DFT results

Crystal & Space group & Method & Remark & Highest optical phonon frequency at Γ [cm⁻¹] \\
\hline
(CH6N3)(BF4) & R3m & r2SCAN+rVV10 & without LO-TO splitting & 3620 \\
Au2SrS2 & I41/amd & r2SCAN+rVV10 & without LO-TO splitting & 369 \\
BaLaAuSe2S & Cmcm & r2SCAN+rVV10 & without LO-TO splitting & 263 \\
La2SiO4CN2 & P-1 & DFT (r2SCAN) & without LO-TO splitting & 2047 \\
WO3 (tungstia) & P4/nmm & DFT (r2SCAN) & has imaginary modes; without LO-TO splitting & 1054 \\
LaAl3O6 & C2/c & DFT (r2SCAN) & without LO-TO splitting & 966 \\
Cr3O8 & C2/m & r2SCAN+U+rVV10 & has imaginary modes; without LO-TO splitting & 1065 \\
CsTlY2S4 & P-6m2 & r2SCAN+rVV10 & without LO-TO splitting & 314 \\
Cu3B7O13Br & F-43c & DFT (r2SCAN) & without LO-TO splitting & 1249 \\
Mn2VO9 & P21 & r2SCAN+U+rVV10 & without LO-TO splitting & 1077 \\
IrTe6Cl3 & R-3c & r2SCAN+rVV10 & without LO-TO splitting & 191 \\
ordered Sr0.8Ca0.2F2 & I4/m & DFT (r2SCAN) & without LO-TO splitting & 352 \\
ordered Sr0.8Ca0.2O & I4/m & DFT (r2SCAN) & without LO-TO splitting & 377 \\
C2H12ClNNa2O8P2 & P21/m & r2SCAN+rVV10 & without LO-TO splitting & 3690 \\
CuC6H8O4·2H2O & P-1 & r2SCAN+rVV10 & without LO-TO splitting & 3151 \\
KGdTe4 & P4/nbm & r2SCAN+rVV10 & without LO-TO splitting & 181 \\